fluorite CoSi2(110) with a flat, clean surface, primitive surface unit cell
functional: r²SCAN
remark: not checked against measurements; the bare face reconstructs in a wider cell
interband reflection probability of electrons: 0.31